PET-MAD-S 1.6 (machine-learned potential) predicts that layered TiLiO$_{2}$ (R$\bar{3}$m) (-1.6% [1$\bar{1}$00] uniaxial strain) has an E(ε) − E(0) of 1.572 meV/atom and an applied uniaxial stress (σ > 0 for tension) of -3.632 GPa.
vdW-DF2 gives rock salt lanthanum antimonide ((001)-plane biaxial strain: -1%) an E(ε) − E(0) of 2.665 meV/atom and a mean in-plane normal stress in the tension-positive convention of -1.105 GPa.
r²SCAN+rVV10 gives cubic lanthanum titanium trioxide (Pm$\bar{3}$m) ((001)-plane biaxial strain: +2.4%) (remark: doubtful) an E(ε) − E(0) of 13.74 meV/atom.
MACE-MPA-0 (machine-learned potential) gives CsCl-type ruthenium aluminide ((001)-plane biaxial strain: -1.2%) an E(ε) − E(0) of 5.030 meV/atom and a mean in-plane normal stress in the tension-positive convention of -4.963 GPa.
PET-OMat-S (machine-learned potential) gives NiRu$_{5}$Ti$_{4}$ (P4/mmm) ((110) plane strained biaxially by -1.5%, remaining dimensions unchanged) an E(ε) − E(0) of 9.987 meV/atom and a mean in-plane normal stress in the tension-positive convention of -7.810 GPa.
EAM (force field) predicts that WMo3 (Cmmm) (-3% uniaxial strain along [010]) has an E(ε) − E(0) of 15.09 meV/atom and an applied uniaxial stress (σ > 0 for tension) of -10.13 GPa.
PBE predicts that GaIn$_{3}$Cd$_{2}$O$_{8}$ (R$\bar{3}$m) ((0001)-plane biaxial strain: +1.6%) has an E(ε) − E(0) of 4.454 meV/atom and a mean in-plane normal stress in the tension-positive convention of 3.714 GPa.
PET-OMat-S+D3(BJ) (machine-learned potential) gives CuPt-ordered AlGaAs$_{2}$ (R3m) (-0.75% [0001] uniaxial strain) an E(ε) − E(0) of 0.526 meV/atom and an applied uniaxial stress (σ > 0 for tension) of -0.957 GPa.
EAM (force field) gives Au$_{7}$Fe (I4/mmm) (-1% [110] uniaxial strain) an E(ε) − E(0) of 0.322 meV/atom and an applied uniaxial stress (σ > 0 for tension) of -0.622 GPa.
PET-OMat-S (machine-learned potential) gives ZnSiO3 (Ibam) (-1.2% uniaxial strain along [001]) an E(ε) − E(0) of 1.112 meV/atom and an applied uniaxial stress (σ > 0 for tension) of -2.014 GPa.
MACE-MPA-0+D3(BJ) (machine-learned potential) gives Cu$_{2}$KRbO$_{4}$ (Amm2) ((001)-plane biaxial strain: -0.8%) (remark: doubtful: it relaxed to a cell whose proportions differ from the given one's by over 8%) an E(ε) − E(0) of 0.673 meV/atom and a mean in-plane normal stress in the tension-positive convention of -0.754 GPa.
PBE predicts that Cu2InAlO4 (P-3m1) (+2.4% uniaxial strain along [1-100]) has an E(ε) − E(0) of 2.822 meV/atom and an applied uniaxial stress (σ > 0 for tension) of 3.060 GPa.
LDA predicts that Si$_{3}$Ge$_{2}$Sn (P3m1) ((0001)-plane biaxial strain: +3.6%) has an E(ε) − E(0) of 29.53 meV/atom and a mean in-plane normal stress in the tension-positive convention of 5.449 GPa.
PBEsol gives GeSn5N8 (F-43m) (-3% uniaxial strain along [001]) an E(ε) − E(0) of 7.307 meV/atom and an applied uniaxial stress (σ > 0 for tension) of -5.920 GPa.
PBE predicts that GeScSbTe4 (I-4m2) (+1.5% uniaxial strain along [001], other dimensions held) has an E(ε) − E(0) of 1.958 meV/atom and an applied uniaxial stress (σ > 0 for tension) of 1.344 GPa.
PBEsol gives cubic perovskite potassium zinc fluoride (-1.5% [001] uniaxial strain) an E(ε) − E(0) of 1.235 meV/atom.
SevenNet-l3i5 (machine-learned potential) predicts that GaMn$_{3}$ (P2$_{1}$/m) ((010)-plane biaxial strain: +1%) (remark: doubtful) has an E(ε) − E(0) of 1.922 meV/atom and a mean in-plane normal stress in the tension-positive convention of 2.488 GPa.
PET-OMat-S (machine-learned potential) predicts that TiZrSi$_{2}$ (Pmn2$_{1}$) (-3% [100] uniaxial strain) has an E(ε) − E(0) of 7.629 meV/atom and an applied uniaxial stress (σ > 0 for tension) of -5.124 GPa.
PBE predicts that Ti₂MoIrSi₄ (Pm, No. 6) (-4.5% biaxial strain in the (001) plane, other dimensions held) has an E(ε) − E(0) of 84.38 meV/atom and a mean in-plane normal stress in the tension-positive convention of -23.23 GPa.
PBE predicts that Sn$_{3}$GeSi$_{2}$N$_{8}$ (Pm) ((100)-plane biaxial strain: -1%) has an E(ε) − E(0) of 2.223 meV/atom and a mean in-plane normal stress in the tension-positive convention of -2.447 GPa.
LAK predicts that wurtzite indium nitride (P6$_{3}$mc) (+1.5% [1$\bar{1}$00] uniaxial strain) has an E(ε) − E(0) of 1.761 meV/atom and an applied uniaxial stress (σ > 0 for tension) of 2.435 GPa.
PET-OMat-S (machine-learned potential) gives GaInSc$_{2}$N$_{4}$ (P2$_{1}$/m) ((001) plane strained biaxially by -2.4%, remaining dimensions unchanged) an E(ε) − E(0) of 19.94 meV/atom and a mean in-plane normal stress in the tension-positive convention of -12.25 GPa.
MACE-MPA-0 (machine-learned potential) predicts that Ni$_{3}$Pt$_{2}$Fe$_{3}$ (P4mm) (-1.5% [110] uniaxial strain) has an E(ε) − E(0) of 2.323 meV/atom and an applied uniaxial stress (σ > 0 for tension) of -4.021 GPa.
PBEsol predicts that B1 barium telluride (+3.6% [001] uniaxial strain) has an E(ε) − E(0) of 10.80 meV/atom and an applied uniaxial stress (σ > 0 for tension) of 2.180 GPa.